Calculated properties

- CoPt2Ni (Cmmm): DFT (PBEsol) volume 12.9 Å³ per atom